DFT results

K2NiF4-type Ca2SiO4 (I4/mmm), Pd substituting for Ca, 10% Pd
functional: HSE06
calculated max. energy gap near EF: 2.925 eV
calculated E_LUMO − E_HOMO: 2.650 eV
net spin magnetic moment per cell: 2 μ_B
highest spin magnetic moment among all atomic sites: 1.384 μ_B

IrCo2NiGa4 (R-3m), (11-20) surface, 8.2 Å film
functional: HSE06
highest spin magnetic moment among all atomic sites: 1.806 μ_B

Ca1 Cu4 Mg2(100) (I4/mmm, tetragonal), 16.4 Å thick film
functional: PBEsol
work function Φ: 4.15 eV

Sr2Ag2PBi (P3m1), (11-20) surface, 4.6 Å film
functional: HISS
ionisation energy: 3.70 eV